With ωB97X-D3(BJ), we obtain for gaseous CrS3⁺ (doublet, rearranged, cation of: chromium trisulfide) a smallest Cr–S separation of 2.105 Å.